Simulation summary

Cu2Ti3 in I4/mmm, (110) facet, 6.5-Å-thick slab
functional: BEEF-vdW
electronic density of states near the Fermi level (within about 0.2 eV): 1.065 states/eV per atom

USbS in P4/nmm
functional: PBEsol+SOC
electronic density of states near the Fermi level (within about 0.2 eV): 1.349 states/eV per atom
highest spin moment of any atom: 1.879 μB
largest single-atom μ_orb (magnitude): 2.350 μB

SrAgAl2Si in Imm2, (010) surface, 8.8 Å film
functional: r2SCAN
electronic density of states near the Fermi level (within about 0.2 eV): 0.308 states/eV per atom

CrMoNb6 in I4/mmm
functional: HSE06
electronic density of states near the Fermi level (within about 0.2 eV): 0.866 states/eV per atom